Simulation summary

[DFT (r2SCAN)] amorphous InGaZnO_x (In/Ga/Zn molar ratio 2/1/3), In atom (bonded to 5 O; 2.77 Å from the defect) at interstitial H (charge +1; as a hydroxyl; nearest metals In at 2.5 Å, In at 2.7 Å, In at 2.8 Å, Zn at 2.9 Å and Zn at 3.1 Å) (remark: such values missed their lab check, which had only other elements; a learned potential made the glass): ¹¹⁵In NQCC (C_Q) = 239 MHz, EFG asymmetry parameter η = 0.84
[DFT (r2SCAN)] amorphous InGaO_x (In/Ga = 2/1), In atom (bonded to 4 O and 1 H; to 6 O without the defect; 1.93 Å from the defect) at interstitial H (charge -1; as H on metal; nearest metals In at 1.8 Å, In at 1.9 Å, In at 2.9 Å, In at 3.0 Å and Ga at 3.7 Å) (remark: not checked against measurements; a learned potential made the glass; usually not the lowest form at this charge; without the cell's charged background, about 0.2 eV higher per unit of positive charge; with the core hole its sign may differ): In 1s XPS binding energy shift (initial-state approximation) referenced to the mean of all In sites in the defect-free film = 0.44 eV, In 1s BE shift (initial state only, same atom, defective minus pristine) = -0.18 eV